Computed values

tetragonal AlIr2Mg in #123, 193Ir Mössbauer spectrum by DFT (r2SCAN) → Ir quadrupole splitting 0.36 mm/s, principal component of the electric field gradient at the iridium site 2.34 ×10²¹ V/m², asymmetry parameter η of the Ir EFG tensor 0.00